{"formula": "non-crystalline (Al2O3)0.46(SiO2)0.467(TiO2)0.073", "xc": "r²SCAN+rVV10", "remark": "a learned potential made the glass; this method failed its lab check; its conductivities tend to be low", "Allen-Feldman thermal conductivity at 300 K [W/m-K]": 1.13, "D_th at 300 K [mm²/s]": 0.523}
{"formula": "non-crystalline Zr33.33O66.67 (at.%)", "case": "Li(i), average over sites, Fermi level at the valence band maximum, chemical potential of Li set to bcc metal", "xc": "r2SCAN", "remark": "the same calculation in HSE06 failed its lab check; a learned potential made the glass", "formation energy of the defect with charge +1 [eV]": -4.31, "formation energy of the defect with charge 0 [eV]": -0.57}
{"formula": "a-Ca70Zr30 (at.%)", "xc": "r2SCAN", "remark": "a learned potential made the glass; the alloy has partly unmixed", "specific heat capacity in the harmonic approximation at 500 K [kJ/(kg K)]": 0.445, "specific heat capacity in the harmonic approximation at 600 K [kJ/(kg K)]": 0.446}
{"formula": "non-crystalline (SiO2)0.93(Sc2O3)0.07", "xc": "HSE06", "remark": "a learned potential made the glass", "theoretical E_g including tail states [eV]": 5.948}